## wurtzite AlN (P63mc), Zr on Al's site next to a vacancy of N, charge 0, spin 1, about Cs symmetry, nucleus: N with 4 Al at 1.88 to 1.92 Å, 3.64 Å from the atom with the most spin, mean of 2 alike
DFT-HSE06 results
isotropic part of the nitrogen-14 hyperfine tensor: 8.21 MHz
¹⁴N dipolar HFCC A$_{dip}$ (A∥ = A$_{iso}$ + 2A_dip): 1.09 MHz
¹⁴N NQCC: 0.17 MHz
electric field gradient asymmetry parameter: 0.27
integrated spin magnetization in the atom's Voronoi volume: 0.047 electrons
site-projected net spin of s character (PAW sphere): 0.006 electrons